compound  space group  case  functional  result
rhombohedral MgScAlO4  R3m  -  GGA-PBE  static k value 14
BaSr3Si4N8  Cm  +3% biaxial strain in the (001) plane, other dimensions held  GGA-PBEsol  conduction-band effective mass 0.38 m_e